At the r2SCAN meta-GGA level, the (010) surface of V8WGe in P2/m shows a surface energy per unit area of 2.65 J/m².